formula	system	functional	remark	reaction energy ΔEr (EFS − EIS) [eV]
Si dangling bond back-bonded to two C and one O near the SiO2/3C-SiC(001) interface	0.8 Å into the 3C-SiC from interface 1, total charge +1, reaction: Si-H + H in a bond of the channel → bare Si + H2	r²SCAN	one path at one site in one model; the bonds that change differ from those named; the same calculation in HSE06 missed its lab check	0.05
regular Si-O bond near the SiO2/Si(001) interface	0.7 Å into the amorphous SiO2 from interface 1, total charge 0, reaction: Si-O + NH3 → Si-NH2 + H-O	r²SCAN	one path at one site in one model; the bonds that change differ from those named; not checked against measurements	1.69